Simulation summary

TaCo6Ni (P4/mmm) | DFT (r2SCAN) | ΔE<sub>f</sub> -0.04 eV per atom
monoclinic Au<sub>2</sub>(O<sub>2</sub>)F<sub>6</sub> (P2<sub>1</sub>) | r2SCAN+rVV10 | ΔE<sub>f</sub> -0.92 eV per atom
RbLuPtTeO7 (Ima2) | DFT (PBEsol) | ΔE<sub>f</sub> -1.63 eV per atom
Cd3Cr9S16 (Cmc21) | DFT (r2SCAN) | ΔE<sub>f</sub> -0.99 eV per atom
Be3P2 (P-3m1) | DFT (r2SCAN) | ΔE<sub>f</sub> -0.26 eV per atom
trigonal Zn<sub>2</sub>GaMoO<sub>5</sub> (P3m1) | r2SCAN+U | ΔE<sub>f</sub> -1.90 eV per atom
orthorhombic Ir<sub>3</sub>O<sub>5</sub> (Pmn2<sub>1</sub>) | DFT (r2SCAN) | ΔE<sub>f</sub> -0.83 eV per atom
monoclinic Sr<sub>2</sub>LaAlO<sub>5</sub> (C2), non-spin-polarized | r2SCAN+U | ΔE<sub>f</sub> -3.39 eV per atom
hexagonal Y<sub>2</sub>Al (P6<sub>3</sub>/mmc) | DFT (r2SCAN) | ΔE<sub>f</sub> -0.32 eV per atom
monoclinic BiCu(CO<sub>3</sub>)<sub>2</sub> (P2<sub>1</sub>/c) | r2SCAN+rVV10 | ΔE<sub>f</sub> -1.27 eV per atom
monoclinic Mg<sub>14</sub>Cd<sub>4</sub>Ni<sub>3</sub>O<sub>21</sub> (C2/m) | r2SCAN+U | ΔE<sub>f</sub> -2.41 eV per atom
hexagonal NbVSe<sub>2</sub> (P6<sub>3</sub>/mmc) | r2SCAN+rVV10 | ΔE<sub>f</sub> -0.80 eV per atom
orthorhombic Mn(SH)Br (Pmn2<sub>1</sub>) | r2SCAN+rVV10 | ΔE<sub>f</sub> -0.81 eV per atom
hexagonal Mo<sub>3</sub>GaC<sub>2</sub> (P6<sub>3</sub>/mmc), non-spin-polarized | DFT (r2SCAN) | ΔE<sub>f</sub> -0.10 eV per atom
orthorhombic Zr<sub>3</sub>TaMo<sub>2</sub>B<sub>2</sub>N<sub>4</sub> (Amm2) | DFT (r2SCAN) | ΔE<sub>f</sub> -1.32 eV per atom
monoclinic NaReSiO<sub>6</sub> (P2/c) | r2SCAN+rVV10 | ΔE<sub>f</sub> -2.31 eV per atom